Calculated properties

## Ti5WGe2Si2 (010) (Cmmm), 4.4 Å slab
PBEsol results
γ_surf: 1.42 J/m^2

## Hg3Zn2Te5 (100) (C2), 5.0 Å slab
PBEsol results
γ_surf: 0.33 J/m^2